{"compound": "vapor-phase elimination of atomic Cl from GeCl3(NCO) to give GeCl2(NCO)", "method": "B2GP-PLYP-D3(BJ)//ωB97X-D3(BJ)", "remark": "not checked against measurements", "bond dissociation energy (BDE) at 0 K [eV]": 3.84}
{"compound": "wurtzite AlN with Li on 4.17% of the cation sites and P on 4.17% of the cation sites", "system": "stress-free, one quasi-random Al44Li2P2N48 cell", "method": "LDA", "remark": "the same calculation in r2SCAN+rVV10 missed its lab check", "k_t² [%]": 8.3}
{"compound": "TiN(111), with a full layer of O in the places of the next N, and H on one O in three", "system": "Hf atom (bonded to 4 O, and to O of the surface) of intact adsorbed Hf(OMe)4, coverage 1.08 per nm²", "method": "PBEsol ΔSCF on r2SCAN+rVV10 geometries", "remark": "its lab check passed, but had no case like this; an idealized termination; its calibration, in a metal, may not carry over; the hole is probably overscreened in this small cell; less sure for a transition metal in a compound", "Hf 4f7/2 core-electron binding energy (CEBE) from EF on a scale anchored to one measured line [eV]": 16.62}
{"compound": "gaseous Zn(OEt)", "system": "name: ethoxozinc", "method": "B2GP-PLYP-D3(BJ)//ωB97X-D3(BJ)", "remark": "not checked against measurements; the ion is at best metastable", "adiabatic ionization energy (AIE) [eV]": 8.17}
{"compound": "In(OH)2 + H⁻ channel of DEA to gaseous InH(OH)2", "method": "PBE0-D3(BJ)//ωB97X-D3(BJ)", "remark": "not checked against measurements", "thermochemical onset at 0 K [eV]": 2.16}
{"compound": "amorphous Ga2O3", "system": "O atom (bonded to 4 Ga; 3.06 Å from the defect) at an O vacancy (charge 0; the missing O was bonded to 3 Ga; nearest metals Ga at 1.3 Å, Ga at 1.8 Å, Ga at 1.9 Å, Ga at 3.2 Å and Ga at 3.4 Å)", "method": "HSE06 on r2SCAN geometries", "remark": "such values missed their lab check; a learned potential made the glass; includes a lasting rearrangement of the glass", "¹⁷O quadrupole coupling C_Q (eQV_zz/h) [MHz]": 3.44}
{"compound": "amorphous SiO2 with 4.1 OH per nm²", "system": "reaction Ru(C6H6)(chd) → Ru(C6H6)* + chd (Ru(C6H6)(chd) = (benzene)(1,3-cyclohexadiene)ruthenium) at a full inhibitor layer of bis(dimethylamino)dimethylsilane (bound by SiMe2(NMe2)2 + H* → SiC4H12N* + C2H7N; 2.1 per nm²), 1.45 nm² cell", "method": "optB88-vdW//r2SCAN+rVV10", "remark": "not checked against measurements; from a constrained structure, not a true saddle; includes a rearrangement of the surface; one patch of a glass that a learned potential made; the constraint may raise the top; the products lie above the transition state; the slab has a lower form", "transition-state energy relative to the separated reactants [eV]": 2.51, "increase in TS energy caused by the inhibitor, relative to the uninhibited surface, each at its best site [eV]": 2.17}
{"compound": "TiO2 (rutile phase, 8-f.u. supercell, 1 Ti replaced with Sn)", "system": "P1 structure, (101) film constrained to the SnO2 lattice, directions refer to the ideal rutile unit cell", "method": "LDA", "remark": "not checked against measurements; for one orientation of the dopants; undoped rutile TiO2 comes out much too soft; includes local shifts around the defects", "average Ti polar off-centering along a [angstrom]": 0.022, "average b-axis polar displacement of titanium atoms [angstrom]": 0.024, "average Ti polar off-centering along c [angstrom]": 0.008}